YSc3O6 (Ia-3) | r2SCAN meta-GGA | modulus of rigidity 80 GPa | E-modulus 207 GPa
GeHf3N2 (P63/mmc, hexagonal) | r2SCAN meta-GGA | modulus of rigidity 112 GPa | E-modulus 284 GPa